DFT results

DD-PBE0 on HSE06 geometries gives the P_Si-Ti_Si associate in beta-silicon nitride (charge -2, spin 1/2, about C1 symmetry, nucleus: Si with 4 N at 1.68 to 1.75 Å, 3.1 Å from the atom with the most spin, the higher in isotropic coupling's size of 2 such) (remark: the isotropic part lacks core polarization) an isotropic ²⁹Si hyperfine coupling a of -26.9 MHz and an axial ²⁹Si hyperfine coupling b (A∥ = a + 2b) of -1.47 MHz.

HSE06 hybrid DFT gives the S_Si-Sn_Si associate in diamond cubic silicon (charge +1, spin 1/2, about C3v symmetry, nucleus: Si with 4 Si at 2.36 Å, 5.85 Å from the atom with the most spin, mean of 3 alike) (remark: probably depends on the cell's size; the isotropic part lacks core polarization) an isotropic ²⁹Si hyperfine coupling a of -13.3 MHz and an axial ²⁹Si hyperfine coupling b (A∥ = a + 2b) of -0.34 MHz.

PBEsol on HSE06 geometries predicts that Mn on Si's site in 3C-SiC (F-43m) (3C polytype, charge +1, spin 1, about Td symmetry, nucleus: Si with 4 C at 1.88 to 1.89 Å, 4.36 Å from the atom with the most spin, mean of 6 alike) (remark: may be spin-contaminated; the isotropic part lacks core polarization) has an isotropic ²⁹Si hyperfine coupling a of -0.53 MHz and an axial ²⁹Si hyperfine coupling b (A∥ = a + 2b) of -0.21 MHz.

HSE06 hybrid DFT gives Hf on Si's site next to Zr on Si's site in α-quartz SiO2 (P3221) (charge +1, spin 1/2, about C1 symmetry, nucleus: Si with 4 O at 1.59 to 1.63 Å, 3.53 Å from the atom with the most spin) (remark: the isotropic part lacks core polarization) an isotropic ²⁹Si hyperfine coupling a of 2.80 MHz and an axial ²⁹Si hyperfine coupling b (A∥ = a + 2b) of -0.38 MHz.

PBEsol on HSE06 geometries predicts that the P_Ge-O_i associate in zinc-blende SiGe (an ordered alloy, charge 0, spin 1/2, about Cs symmetry, nucleus: Si with 4 Ge at 2.40 to 2.41 Å, 5.99 Å from the atom with the most spin, mean of 2 alike) (remark: this charge is never the stable one; probably depends on the cell's size; sensitive to the k-mesh; the isotropic part lacks core polarization) has an isotropic ²⁹Si hyperfine coupling a of -15.9 MHz and an axial ²⁹Si hyperfine coupling b (A∥ = a + 2b) of -0.68 MHz.